tetragonal Y₄Ge₂N in I4/mmm by r²SCAN → formation enthalpy -1.17 eV atom⁻¹
Pb2Ge8SeS3Te6 in Cm by r²SCAN → formation enthalpy -0.16 eV atom⁻¹
monoclinic Co₂Pd₃Ni₄ intermetallic in C2/m by PET-OMat-S (machine-learned potential) → formation enthalpy 0.03 eV atom⁻¹
cubic WRh₃ intermetallic in Pm3̄m by GGA-PBEsol → formation enthalpy -0.25 eV atom⁻¹
monoclinic Fe₅Co₃NiPd intermetallic in Cm by r²SCAN → formation enthalpy -0.09 eV atom⁻¹
trigonal vanadium germanide (V₁₀Ge₇) in P3̄1m by HSE → formation enthalpy -0.41 eV atom⁻¹
monoclinic Zr₂NiCu intermetallic in P2₁/m by PET-OMat-S (machine-learned potential) → formation enthalpy -0.30 eV atom⁻¹
cubic V₄Co₄SiGe₃ in P4̄3m by GGA-PBEsol → formation enthalpy -0.49 eV atom⁻¹